First-principles data

gas-phase reaction TaCl4(OEt) → TaCl4(OH) + C2H4; ωB97M(2)//PBE0-D3(BJ) (remark: not checked against measurements); ΔH(298 K) of reaction 88.5 kJ mol⁻¹
native copper oxide modeled as Cu2O(100) with 5.6 bridging OH nm⁻², bis(2,4-dimethylpentadienyl)ruthenium adsorbed, 1.43 nm² cell, gas at 10 Pa; transition-state theory on r2SCAN+rVV10 (remark: not checked against measurements); log10 of the equilibrium fractional coverage of the molecular (non-dissociated) precursor state at 250 °C, ignoring its reactions -4.9
β-Si3N4 (0001) surface with NH2 and NH densities of 6.0 and 6.0 nm⁻², respectively, reaction N-ZrCl3* + NH3 → N-ZrCl2(NH2)* + HCl (co-reactant's ligand exchange; following N-H* + ZrCl4 → N-ZrCl3* + HCl; the grafted Zr is bonded to one N and three NH2 of the surface), 1.50 nm² cell; r2SCAN+rVV10 (remark: not checked against measurements); ΔE_ads before reaction (negative if bound) -0.50 eV; reaction energy with both reactants and products at infinite separation 1.34 eV; energy of reaction from isolated reactants to isolated products, at the best site identified 1.27 eV; energy change from separated reactants to products still adsorbed on the surface 0.84 eV; product desorption energy 0.51 eV
InAs (F-43m) with 6.25% of the In atoms replaced by Zn (1.1×10²¹ cm⁻³), periodic array of neutral dopants, at the undoped r2SCAN+rVV10 lattice, no spin-orbit coupling; DFT-r2SCAN (remark: not checked against measurements); Fermi energy measured down from the top of the valence band in the dopant-free host with as many holes and a uniform neutralizing background 0.280 eV
amorphous InGaZnO_x (In/Ga/Zn molar ratio 2/3/1), Ga atom (bonded to 5 O; to 4 O without the defect; 2.64 Å from the defect) at interstitial H (charge -1; as a hydroxyl; nearest metals Ga at 2.4 Å, In at 2.6 Å, Ga at 2.6 Å, In at 3.0 Å and Zn at 3.1 Å); HSE06 on r2SCAN geometries (remark: such values missed their lab check; a learned potential made the glass; metals trap two of the electrons, and in HSE06 such forms are almost never as stable as charge +1); ⁷¹Ga NMR quadrupolar coupling parameter C_Q 27.7 MHz
V_O in amorphous In-Zn-O (In:Zn = 1:5 at. ratio), 150-atom sample no. 2; DFT-r2SCAN (remark: a learned potential made the glass; not checked against measurements; a lower path may be missing); activation energy for long-range migration out of the deepest trap site, charge +2 1.69 eV
atomic Rh adsorbed on Rh(111) precovered with 3.0 PF3 per nm², 1.01 nm² cell; rev-vdW-DF2; net charge of the adsorbed species by Bader analysis 0.12 e; ΔΦ (after minus before adsorption) -0.29 eV; highest harmonic vibrational frequency of the adsorbate 191 cm^-1
α-cristobalite SiO2(101) with 4.9 single silanols per nm², etch step (*O)2SiF2 + HF(g) + H2O(g) → (*O)SiF3 + *OH + H2O(g) (HF breaking the Si-O back bond, with H2O as the proton's relay; once the site has reacted with 1 HF), 1.63 nm² cell; r2SCAN+rVV10; ZPE correction to the coadsorption energy of the two reactant molecules before reaction 0.18 eV; ZPVE correction to ΔE_rxn (separated products relative to separated reactants) 0.10 eV